Calculated properties

AgAuCl4 (No. 15) by HSE06 => calculated electronic band gap 1.7 eV